[r2SCAN meta-GGA] Pd2Gd4Rb2O9 [C2/m]: ρ = 7.28 g/cc, energy relative to competing phases = 41 meV atom⁻¹, cohesive energy per atom = 5.59 eV/atom
[r2SCAN meta-GGA] BeLi2O2 [I-42d]: ρ = 2.36 g/cc, energy relative to competing phases = -9 meV atom⁻¹, cohesive energy per atom = 4.92 eV/atom
[r2SCAN meta-GGA] Ga5Au2Ag3O10 [R3m]: ρ = 8.49 g/cc, energy relative to competing phases = 3 meV atom⁻¹, cohesive energy per atom = 4.29 eV/atom
[r2SCAN meta-GGA] rock-salt LaTe [Fm-3m]: ρ = 6.46 g/cc, energy relative to competing phases = -105 meV atom⁻¹, cohesive energy per atom = 4.94 eV/atom, total density of states (TDOS) at EF = 0.71 per eV per atom [experiment: density = 6.68 g/cm³ (cubic, theoretical density)]
[r2SCAN meta-GGA] PbZnLi2 [F-43m]: ρ = 6.58 g/cc, energy relative to competing phases = 23 meV atom⁻¹, cohesive energy per atom = 2.13 eV/atom, total density of states (TDOS) at EF = 0.08 per eV per atom
[r2SCAN+U] MnCoBa2O6 [Pmma]: ρ = 5.97 g/cc, energy relative to competing phases = 4 meV atom⁻¹
[r2SCAN meta-GGA] Al2Ni2Si [P3m1]: ρ = 5.13 g/cc, energy relative to competing phases = -12 meV atom⁻¹, cohesive energy per atom = 4.83 eV/atom, total density of states (TDOS) at EF = 0.19 per eV per atom
[r2SCAN+rVV10] chalcopyrite CuInSe2 [I-42d]: ρ = 5.77 g/cc, energy relative to competing phases = -32 meV atom⁻¹, cohesive energy per atom = 3.58 eV/atom [experiment: density = 5.77 g/cm³ (chalcopyrite), cohesive energy = 3.239 eV per atom (heat of atomization)]
[DFT (PBE)] YSc2O4 [Cmcm]: ρ = 4.78 g/cc, energy relative to competing phases = 40 meV atom⁻¹, cohesive energy per atom = 6.91 eV/atom, total density of states (TDOS) at EF = 0.16 per eV per atom
[r2SCAN+U] V2NaO5 [Cmcm]: ρ = 3.04 g/cc, energy relative to competing phases = 40 meV atom⁻¹ [experiment: V2NaO5 (α', Pmn21): density = 3.47 g/cm³ (X-ray density from lattice constants)]
[r2SCAN meta-GGA] rhombohedral double perovskite TaBiBa2O6: ρ = 8.00 g/cc, energy relative to competing phases = 10 meV atom⁻¹, cohesive energy per atom = 5.91 eV/atom
[r2SCAN+rVV10] CdCs4P2 [R-3m]: ρ = 3.79 g/cc, energy relative to competing phases = -62 meV atom⁻¹, cohesive energy per atom = 2.12 eV/atom